DFT results

Q: What does r²SCAN+rVV10 give for Ag2SnSe2S (space group Cmc21)?
A: The net moment is 0.00 μB/atom.